Simulation summary

(010)-oriented monoclinic HfO₂ between two (001)-oriented TiN electrodes, N atom (bonded to 4 Ti at 1.97 to 2.23 Å and 1 La at 2.36 Å; bonded to the added La; in the electrode's outer plane) at La on Ti's site (1.0 Å outside the electrode's outer plane) in a stack; LAK ΔSCF on r2SCAN geometries (remark: atoms' shifts narrowly missed their lab check; one small model of the interface; the stack has a lower, rebuilt form; includes a wider rearrangement of the stack); N 1s BE (vs. E_F, calibrated to one measured line) 396.17 eV; N 1s core-level shift (CLS) referenced to the mean binding energy within the electrode in the absence of the defect -0.80 eV
alpha-quartz GeO₂ (P3₁21), substitutional Mg impurity at the Ge site, total magnetization (μB): 4 for q = +2, 3 for q = +1, metastable minimum for q = +1; DD-r2SCAN (remark: it has rearranged away from the named sites; the same atoms are lower as another defect; the spin is unsure; such values missed their lab check); photoluminescence linewidth at 0 K for recombination of a conduction-band electron with the defect in charge state +2 0.57 eV; photoluminescence linewidth at 0 K for recombination of a valence-band hole with the defect in charge state +1 0.55 eV
beta-Si₃N₄, substitutional Pb impurity at the Si site, neutral charge state; r2SCAN + T-matrix (remark: not checked against measurements; this method makes the pure crystal's conductivity far too high); lowest frequency of resonant phonon scattering, identified from phase shifts, sharp or broad 2.5 THz
bare W(110), Se atom (bonded to 4 W of the surface) of reacted H2Se (split into Se (on W) and 2 × H (on W)), coverage 0.88 per nm²; PBEsol ΔSCF on r2SCAN+rVV10 geometries (remark: its lab check passed, but had no case like this; its calibration, in a metal, may not carry over; other products may be lower); Se 3d5/2 binding energy (referenced to the Fermi level, calibrated to one measured line) 54.26 eV